DFT results

Q: What does HSE give for silver gallium telluride (space group No. 122) (remark: without LO-TO splitting)?
A: The highest zone-center phonon frequency is 204 cm⁻¹.

Task: estimate the PET-MAD-S 1.6 (machine-learned potential) result for InAl3Sb4 (space group R3m) (remark: without LO-TO splitting).
Answer: highest zone-center phonon frequency 320 cm⁻¹